{"formula": "HfZn2GeO6", "sg": "#14", "xc": "r²SCAN", "volume per atom [Å³ per atom]": 12.6}
{"formula": "IrSiO4", "sg": "#65", "xc": "r²SCAN", "ΔE_f [eV per atom]": -1.87}
{"formula": "FeMn3Ta2", "sg": "#38", "xc": "r²SCAN", "magnetic moment [μB per atom]": 0.35}
{"formula": "CaMnO4Se", "sg": "#14", "xc": "r²SCAN+U", "volume per atom [Å³ per atom]": 14.2}
{"formula": "MoN9", "sg": "#221", "xc": "r²SCAN", "volume per atom [Å³ per atom]": 26.5}
{"formula": "Ag3As2", "sg": "#166", "xc": "r²SCAN+rVV10", "computed bandgap energy [eV]": 0.00}
{"formula": "CuAgY2O4", "sg": "#25", "xc": "r²SCAN", "highest magnetic moment on any atom [μB]": 0.48, "saturation magnetization [T]": 0.00, "abs(P(E_F)) [%]": 0.00, "lowest energy among non-FM spin configurations, referenced to FM [meV per magnetic atom]": -47}
{"formula": "Zn2RuRe2P3", "sg": "#6", "xc": "r²SCAN+rVV10", "volume per atom [Å³ per atom]": 14.3}
{"formula": "WFe6O12", "sg": "#148", "xc": "r²SCAN", "rigidity modulus [GPa]": 85, "Young's modulus [GPa]": 225}
{"formula": "GaZnSe2", "sg": "#129", "xc": "r²SCAN+rVV10", "ρ_calc [g/cm3]": 5.48, "formation energy with respect to competing phases [meV atom⁻¹]": 273, "cohesive energy per atom [eV per atom]": 3.01, "total DOS at the Fermi energy [per eV per atom]": 0.15}
{"formula": "Mg3Ba2O5", "sg": "#129", "xc": "r²SCAN", "computed bandgap energy [eV]": 3.29}
{"formula": "V2O5", "sg": "P21/c", "case": "(11-2) surface", "xc": "r²SCAN", "E_vac − E_VBM [eV]": 8.68}
{"formula": "FePd3Ge4", "sg": "Pm", "xc": "PBEsol", "remark": "the magnetic order is undecided", "highest magnetic moment on any atom [μB]": 1.04, "saturation magnetization [T]": 0.00, "abs(P(E_F)) [%]": 0.00, "lowest energy among non-FM spin configurations, referenced to FM [meV per magnetic atom]": -3}
{"formula": "FeY2S4", "sg": "#8", "xc": "r²SCAN+rVV10", "volume per atom [Å³ per atom]": 21.1}
{"formula": "Ru4Mn5Nb", "sg": "#38", "case": "nonmagnetic calculation", "xc": "r²SCAN", "ρ_calc [g/cm3]": 10.19, "cohesive energy per atom [eV per atom]": 4.41, "total DOS at the Fermi energy [per eV per atom]": 1.285}
{"formula": "3C-silicon carbide", "sg": "#216", "experimental value": "formation enthalpy -65.3 kJ/mol (cubic, beta, 298.15 K)", "xc": "r²SCAN", "ΔE_f [eV per atom]": -0.30}
{"formula": "Pd3IrMn4", "sg": "#99", "xc": "r²SCAN", "highest magnetic moment on any atom [μB]": 4.02, "saturation magnetization [T]": 0.02, "abs(P(E_F)) [%]": 17, "lowest energy among non-FM spin configurations, referenced to FM [meV per magnetic atom]": -183}
{"formula": "CsSr4YAs4", "sg": "Cc", "xc": "r²SCAN", "ΔE_f [eV per atom]": -1.30}
{"formula": "InScPt2Te5", "sg": "#12", "case": "nonmagnetic calculation", "xc": "r²SCAN+rVV10", "volume per atom [Å³ per atom]": 26.2}
{"formula": "Zn3La2P4", "sg": "#11", "xc": "r²SCAN+rVV10", "ρ_calc [g/cm3]": 5.40, "formation energy with respect to competing phases [meV atom⁻¹]": 18, "cohesive energy per atom [eV per atom]": 4.05}
{"formula": "strontium hafnium selenide", "sg": "#63", "case": "(130) face", "xc": "r²SCAN+rVV10", "E_vac − E_VBM [eV]": 4.95}
{"formula": "Ni2Ba4O7", "sg": "#12", "xc": "r²SCAN", "ρ_calc [g/cm3]": 6.30, "formation energy with respect to competing phases [meV atom⁻¹]": 17, "cohesive energy per atom [eV per atom]": 5.09, "total DOS at the Fermi energy [per eV per atom]": 0.12}
{"formula": "MgSiO5Te", "sg": "#60", "xc": "r²SCAN+rVV10", "volume per atom [Å³ per atom]": 12.8}
{"formula": "VLaAs2", "sg": "#129", "xc": "r²SCAN", "magnetic moment [μB per atom]": 0.00}